Formula, Method, Remark, Thermodynamic threshold (T = 0 K) [eV]
gas-phase dissociative electron attachment e⁻ + As(NH2)(OtBu)2 → As(NH2)(OtBu)⁻ + OtBu, ωB97M-V//ωB97X-D3(BJ), not checked against measurements, 2.43
gas-phase ion-pair process e⁻ + ZrCl3(OAc) → ZrCl3⁺ + OAc⁻ + e⁻, CCSD(T)//ωB97X-D3(BJ), not checked against measurements, 10.07
the gas-phase ion-pair formation e⁻ + S(OtBu)2 → S(OtBu)⁻ + OtBu⁺ (rearranged) + e⁻, PBE0-D3(BJ)//ωB97X-D3(BJ), not checked against measurements, 7.05
gas-phase dissociative ionization e⁻ + PtCpMe3 → PtCpMe2⁺ + CH3 + 2 e⁻, B2GP-PLYP-D3(BJ)//ωB97X-D3(BJ), not checked against measurements, 9.12